First-principles data

Q: What does HSE06 give for a near-interface H-decorated P_Si defect in the polar-face SiO2/4H-SiC stack (0.8 Å from the SiO2/4H-SiC(0001) Si-face interface (interface 1), on the 4H-SiC side) (remark: one site in one model; its depth differs with its charge; not checked against measurements)?
A: The binding energy (positive if bound) relative to interstitial H 7.0 Å into the 4H-SiC (Fermi level at the CBM of 4H-SiC) is 1.04 eV.